According to r2SCAN-D4/SMD//B3LYP-D4 with no outer waters, the aqueous conversion of [In(C2H2O2S)(H2O)4]⁺ (distorted octahedral, singlet, ligand bound by 1 carboxyl O and 1 thiol S) to [In(C2H2O2S)(H2O)5]⁺ (pentagonal bipyramidal, singlet, ligand bound by 1 carboxyl O and 1 thiol S) (balanced by liquid water; ligand, in any protonation state: thioglycolate) (remark: not checked against measurements) has a ΔG°(25 °C) of 18.9 kJ mol⁻¹.
According to r2SCAN+rVV10, SiMe3(NMe2) adsorbed on bare Ru(0001) (coverage 0.99 per nm², intact) (remark: this method missed its lab check) has an energy of adsorption, negative when adsorption is favorable of -1.45 eV.
According to r2SCAN+rVV10, Zn(iPr)2 adsorbed on α-cristobalite SiO2(101) with 4.9 single silanols per nm² (coverage 0.61 per nm², intact) (remark: this method missed its lab check) has an energy of adsorption, negative when adsorption is favorable of -0.75 eV.
According to LAK on r2SCAN geometries, an O atom (bonded to 1 In and 3 Zn; 2.73 Å from the defect) at interstitial H (charge -1; as a hydroxyl; nearest metals Zn at 2.4 Å, Zn at 2.5 Å, Zn at 2.5 Å, Zn at 2.6 Å and Zn at 2.7 Å) in non-crystalline In-Zn oxide of metal composition In:Zn = 1:5 (remark: such values missed their lab check; a learned potential made the glass; metals trap two of the electrons, and in HSE06 such forms are almost never as stable as charge +1; includes a lasting rearrangement of the glass) has a C_Q (e²qQ/h) of ¹⁷O of -1.29 MHz.
At the r2SCAN+rVV10 level, wurtzite GaN with Zr on 12.5% of the cation sites and compensating vacancies on 4.17% of the cation sites (stress-free, one quasi-random Ga40Zr6N48 cell, uniform polarization reversal through the layered hexagonal structure) (remark: not checked against measurements) shows a barrier height for polarization switching of 313.3 meV per formula unit, an energy of the polarization-reversed state with respect to the starting state, for a fixed dopant arrangement of 2.9 meV per formula unit and a spontaneous polarization Ps (half the switched charge along c) of 120.5 μC/cm2.
According to HSE06 ΔSCF on r2SCAN+rVV10 geometries, a surface O atom (bonded to H and Al, and to Si of the adsorbate; 0.1 Å below the adsorbate-free surface's top heavy atom) beside intact adsorbed SiCl4 on a-Al2O3 functionalized with OH at 7.2 groups/nm² (surface coverage 0.90 nm⁻²) (remark: its lab check passed, but had no case like this; one small patch, and a learned potential made the glass; the surface is metastable, as it has a lower form; a bond of the surface opens) has an O 1s core-electron binding energy (CEBE) from the adsorbate-free substrate's vacuum level on a scale anchored to one measured line of 538.80 eV and an O 1s BE shift from the substrate signal of 2.81 eV.
According to r2SCAN ΔSCF, a Ga_Sn-Nb_Sn pair in rutile tin dioxide (charge 0, atom: Ga with 6 O at 1.96 to 2.18 Å, part of the defect) (remark: such values missed their lab check, which had only other elements) has a Ga 2p core-level binding energy shift relative to substitutional Ga on the Sn site in charge state -1 of 0.77 eV, an initial-state contribution to the Ga 2p core-level shift relative to substitutional Ga on the Sn site in charge state -1 of 0.82 eV and a final-state component of the Ga 2p CLS (vs. Ga_Sn with q = -1) of -0.05 eV.
According to r2SCAN+rVV10//rev-vdW-DF2, SiCl2F(ads) → SiClF(ads) + Cl(ads) on NiSi(111) with mixed Ni/Si termination (remark: not checked against measurements) has a reaction energy for separately adsorbed reactants and products of -0.61 eV.
According to r2SCAN+rVV10, wurtzite AlN with Mg on 2.08% of the cation sites and O on 2.08% of the anion sites (stress-free, one quasi-random Al47MgN47O cell) has a Bader charge of Al (average) of 2.50 e, a Bader charge of Mg (average) of 1.70 e, a Bader charge of N (average) of -2.50 e and a Bader charge of O (average) of -1.79 e.
At the PBEsol + Boltzmann transport level, α-molybdenum disilicide (remark: the same calculation in r2SCAN missed its lab check) shows an electron mean free path in the a direction at 295 K, as the ρλ product over the electron-phonon resistivity of 33.3 nm, an EMFP at 295 K, ∥ c (ρλ product / phonon-limited resistivity) of 33.9 nm, an electron mean free path along [100], weighted by contribution to the current, at 295 K of 35.8 nm and a λe along c (current-weighted, T = 295 K) of 34.9 nm.
At the a collision-limit estimate on PBE0-D3(BJ) with Lindemann falloff level, the gas-phase reaction Zn(C2H5)Br → Zn(C2H5) + Br (remark: not checked against measurements) shows a decadic logarithm of the maximum rate coefficient in s⁻¹ at 300 °C in 100 Pa of N2 of -18.8.
At the r²SCAN level, As_i in periclase (magnesium oxide) (remark: the guest may have taken a host atom's site; this charge state isn't settled) shows a distance between As and its nearest neighbor O in the +5 charge state of 1.77 Å and a distance between As and its nearest neighbor Mg in the -3 charge state of 2.30 Å.